Calculated properties

[r2SCAN+rVV10] Se-As-Ge glass (20 at.% As and 14 at.% Ge, balance Se) (remark: a learned potential made the glass; this method failed its lab check; its conductivities tend to be low): Allen–Feldman κ at 600 K = 0.142 W/m·K